First-principles data

[r2SCAN+rVV10] I4/mcm W5Si3(110) on Pm-3m LaMg(110): work of separation = 2.92 J/m², shortest distance across = 2.70 Å, contact potential = 1.38 eV
[r2SCAN+rVV10] hexagonal TiB2(10-12)/tetragonal TiAl3(001): work of separation = 3.94 J/m², shortest distance across = 2.17 Å, contact potential = 0.776 eV
[r2SCAN+rVV10] K(110)–TaC(001) interface: work of separation = 0.650 J/m², work of adhesion (at most twice the metal's surface energy) = 0.265 J/m², contact angle = 0 degrees, spacing = 2.95 Å
[r2SCAN+rVV10] trigonal CaCd2As2(10-11)/anti-Ruddlesden-Popper Ca4P2O(101): work of separation = 1.44 J/m², shortest distance across = 2.33 Å, interface dipole = 1.97 eV
[r2SCAN+rVV10] fcc Al(111)/MAX-phase V2GaC(0001), coincidence cell 2: work of separation = 4.71 J/m², shortest distance across = 2.71 Å, contact potential = -0.635 eV
[r2SCAN+rVV10] Ru(0001)–NbC(001) interface: work of separation = 3.74 J/m², work of adhesion (at most twice the metal's surface energy) = 3.74 J/m², contact angle = 81.2 degrees, spacing = 2.09 Å
[r2SCAN+rVV10] C2/c V2Se9(110) on Fd-3m CoAl2O4(100): work of separation = 1.29 J/m², shortest distance across = 1.90 Å, interface dipole = -0.308 eV
[r2SCAN+rVV10] P21/c LaTaO4(100) on F-43m AlAs(110): work of separation = 1.27 J/m², shortest distance across = 1.85 Å, interface dipole = -1.99 eV
[r2SCAN+rVV10] rhombohedral KPrO2(0001)/cubic Ge(111): work of separation = 0.483 J/m², shortest distance across = 3.54 Å, interface dipole = -3.70 eV
[r2SCAN+rVV10] body-centered tetragonal In(110)/C15 YNi2(100), coincidence cell 3: work of separation = 2.57 J/m², shortest distance across = 2.54 Å, contact potential = 0.0705 eV
[r2SCAN+rVV10] trigonal SnS2(0001)/hexagonal ZnS(10-10) [4H polytype]: work of separation = 0.309 J/m², shortest distance across = 2.55 Å, interface dipole = -0.509 eV
[r2SCAN+rVV10] hexagonal Si3N4(10-10)/cubic LaN(100): work of separation = 3.02 J/m², shortest distance across = 1.71 Å, interface dipole = 2.87 eV